Simulation summary

MeOH adsorbed on fluorinated bixbyite Y2O3(111), with 9.3 F per nm², coverage 0.52 per nm², intact | r2SCAN+rVV10 (remark: one of several forms of this termination) | shortest interfacial O-Y bond, adsorbate O to substrate Y 2.38 Å | largest Δr(C–O) upon adsorption 0.011 Å | largest Δr(C–H) upon adsorption -0.007 Å | largest Δr(O–H) upon adsorption 0.004 Å